Q: What does DFT (PBE) give for an Y_Lu center in Cu5Lu (No. 119) (biaxial ε_∥ = -2% on (001), doping level 1/4) (remark: doubtful: it includes the strain energy of another functional's geometry)?
A: The ΔE_sub is 0.03 eV.

Q: What does DFT (PBEsol) give for K substituting for Na in NaAlI4 (Pnma) (1 in 4)?
A: The ΔE_sub is -0.51 eV.

Q: What does DFT-LDA give for a P_Se center (8-fold site) in Cu3Se2 (No. 35) (site fraction 1/12) (remark: doubtful: it includes the strain energy of another functional's geometry)?
A: The ΔE_sub is 0.32 eV.

Q: What does DFT (PBE) give for Zn substituting for Al (next to 9 Al, 2 Mo and 3 Ru) in MoRuAl4 (Cmmm) (1 in 24)?
A: The ΔE_sub is 0.90 eV.

Task: estimate the MACE-MPA-0 (machine-learned potential) result for a Ni_Cu center in Al3CuPt (No. 156) (site fraction 1/6).
Answer: ΔE_sub -0.98 eV

Q: What does DFT-LDA give for a Br_S center (site 2 of 3) in ordered GaSe0.625S0.375 (No. 1) (site fraction 1/6) (remark: doubtful: it includes the strain energy of another functional's geometry)?
A: The ΔE_sub is 1.06 eV.

Q: What does PBE+D3(BJ) give for an As_Se center in BiSbSeTe2 (No. 160) (site fraction 1/7)?
A: The ΔE_sub is 1.17 eV.

Q: What does r2SCAN meta-GGA give for a B_C center in Sn2CGe (No. 31) (site fraction 1/8) (remark: doubtful: it includes the strain energy of another functional's geometry)?
A: The ΔE_sub is -1.10 eV.

Q: What does r2SCAN+D3(BJ) give for Br substituting for Te (next to 3 Sb) in InSbSTe2 (R3m) (1 in 14) (remark: doubtful)?
A: The ΔE_sub is -0.70 eV.

Task: estimate the DFT (PBEsol) result for Zn substituting for Ga in InGaAl2N4 (P-42m) (1 in 4).
Answer: ΔE_sub 2.40 eV

Q: What does WC give for a C_N center (next to 3 Al and 1 In) in ordered In0.5Al0.5N (No. 156) (site fraction 1/18) (remark: doubtful: it includes the strain energy of another functional's geometry)?
A: The ΔE_sub is 3.84 eV.

Q: What does PET-OMAD-S (machine-learned potential) give for a Se_P center in In2TeP (No. 166) (site fraction 1/7)?
A: The ΔE_sub is -0.84 eV.

Q: What does DFT-LDA give for a B_Ge center in alpha-quartz GeO2 (site fraction 1/9) (remark: doubtful: it includes the strain energy of another functional's geometry)?
A: The ΔE_sub is -0.19 eV.

Q: What does DFT (PBE) give for a Sb_Se center in Fe2In2CSe (No. 99) (site fraction 1/4) (remark: doubtful: it includes the strain energy of another functional's geometry)?
A: The ΔE_sub is 0.60 eV.

Task: estimate the DFT (PBEsol) result for an As_Se center in SnGe2SeTe2 (No. 156) (site fraction 1/4).
Answer: ΔE_sub 0.80 eV

Q: What does DFT (PBE) give for S substituting for N in wurtzite GaN (P63mc) (1 in 18) (remark: doubtful: it includes the strain energy of another functional's geometry)?
A: The ΔE_sub is 1.60 eV.